ordered Zr0.5Ti0.5O2 (space group I41/amd, #141), biaxially strained by +1.5% in the (100) plane, cell otherwise fixed
functional: DFT-PBE
electron effective mass m*: 1.27 mₑ

Nb2O9Pb3Sn (space group Cm, #8)
functional: SCAN
electron effective mass m*: 0.95 mₑ

AsO8PSc2 (space group I-4m2, #119), +3% [100] uniaxial strain
functional: optB88-vdW
remark: doubtful
electron effective mass m*: 0.87 mₑ

O4Sn3Zn (space group I4mm, #107), +2% [001] uniaxial strain
functional: r²SCAN+D3(BJ)
electron effective mass m*: 0.36 mₑ

MgCo2O4 (magnesium cobaltite) (space group Pmmn, #59), (100)-plane biaxial strain: -2.4%
functional: r²SCAN+rVV10
electron effective mass m*: 1.17 mₑ

ordered Si0.5Ge0.5O2 (space group P21/c, #14), (001)-plane biaxial strain: +1.5%
functional: DFT-PBEsol
electron effective mass m*: 0.34 mₑ

NiWO4 (nickel(II) tungstate) (space group P2/c, #13), (001)-plane biaxial strain: -1.5%
functional: DFT-r2SCAN
electron effective mass m*: 0.94 mₑ

Cd5SeTe4 (space group R3m), -3.6% biaxial strain in the (0001) plane
functional: DFT-PBEsol
remark: doubtful: the gap is so narrow that the bands may be inverted
electron effective mass m*: 0.04 mₑ

ordered Hf0.25Zr0.75O2 (space group Amm2, #38), (001)-plane biaxial strain: -1%
functional: vdW-DF-cx
electron effective mass m*: 0.85 mₑ

CdO6Rb2Se2 (space group R-3m, #166)
functional: revTPSS
electron effective mass m*: 0.64 mₑ

ilmenite NaSbO3 (space group R-3), -1% biaxial strain in the (0001) plane
functional: DFT (LDA)
electron effective mass m*: 0.38 mₑ

GeMgO6SnZn (space group R3, #146), external pressure of 2 GPa
functional: DFT-PBEsol
electron effective mass m*: 0.25 mₑ

Li2NbO6Ta (space group R-3, #148), external pressure of 4 GPa
functional: DFT-PBE
electron effective mass m*: 0.63 mₑ

HfSe8TiZr2 (space group I-42m, #121)
functional: DFT-PBEsol
remark: doubtful: the gap is so narrow that the bands may be inverted
electron effective mass m*: 1.06 mₑ

AlAs3Ga2 (space group Imm2, #44), (001)-plane biaxial strain: +4.5%
functional: GLLB-SC
electron effective mass m*: 0.06 mₑ

S7SeSn2Zr2 (space group P3m1, #156), external pressure of 2 GPa
functional: r²SCAN+D3(BJ)
electron effective mass m*: 0.64 mₑ

ordered Hf0.25Ti0.75O2 (space group Cmmm, #65)
functional: DFT-PBEsol
remark: doubtful
electron effective mass m*: 1.00 mₑ

Mg4SSeTe2 (space group P-42m)
functional: DFT-PBEsol
electron effective mass m*: 0.22 mₑ

Cd3Pb3Se2Te4 (space group P3m1)
functional: DFT-PBE
electron effective mass m*: 0.34 mₑ

Si2CO6 (space group C2), -2.4% uniaxial strain along [010]
functional: PBE+D3
electron effective mass m*: 0.54 mₑ

ordered MoS0.25Se1.75 (space group Cm, #8), external pressure of 3 GPa
functional: PBE+D3(BJ)
remark: doubtful
electron effective mass m*: 0.48 mₑ

ordered Hf0.2Zr0.8O2 (space group R-3m, #166), external pressure of 10 GPa
functional: DFT-PBEsol
electron effective mass m*: 0.77 mₑ

Cl12Cs4GaP (space group R-3m, #166)
functional: DFT-PBEsol
electron effective mass m*: 1.19 mₑ

Ta2O5 (tantalum(V) oxide) (space group Pmm2, #25), (001)-plane biaxial strain: +2.4%
functional: DFT-PBEsol
electron effective mass m*: 0.54 mₑ

MoSeS (molybdenum sulfoselenide) (space group C2/m, #12), (100)-plane biaxial strain: -2%
functional: r²SCAN+D3(BJ)
remark: doubtful
electron effective mass m*: 0.53 mₑ

ordered Ga1.5Al0.5O3 (space group Cm, #8)
functional: DFT-PBEsol
electron effective mass m*: 0.27 mₑ

Br3I3Rb2S (space group R3m, #160), shear strain of +4.5% between the [0001] and [1-100] directions
functional: GLLB-SC
remark: doubtful
electron effective mass m*: 0.29 mₑ

Ge3N4 (germanium(IV) nitride) (space group P31c, #159), +1.2% [0001] uniaxial strain
functional: DFT (LDA)
electron effective mass m*: 0.27 mₑ

TiO2 (titania) (space group Fm-3m, #225), lattice parameters set to HfO2 values
functional: DFT (LDA)
electron effective mass m*: 0.80 mₑ
measured: unstrained TiO2 (anatase, I41/amd): electron mass 1 m_e (smallest effective mass, slightly oxygen-deficient)

STeW (space group R3m, #160), external pressure of 1 GPa
functional: vdW-DF-cx
electron effective mass m*: 0.45 mₑ

B2S3 (diboron trisulfide) (space group R-3c, #167)
functional: r²SCAN+rVV10
electron effective mass m*: 0.38 mₑ

Ga4Se3S, sheet, +0.5% biaxial strain in its plane
functional: DFT-PBEsol
electron effective mass m*: 0.19 mₑ